| Crystal | Case | Theory | Remark | Defect formation energy at the boundary minus that of the same defect in bulk MoSi₂ [eV] |
|---|---|---|---|---|
| diffusion of the Mo self-interstitial along the coincidence interface of tetragonal MoSi2(110) with N-terminated TiN(111) | 4:9 coincidence cell, rotation angle 0.1°, TiN strained by 0.9% and 0.6% | RPBE | the same calculation in r2SCAN missed its lab check; an idealized interface | -7.35 |
| diffusion of the pair of substitutional As and a vacancy on Si sites along the (211) twin boundary in C11b MoSi2 | - | RPBE | not checked against measurements | -0.77 |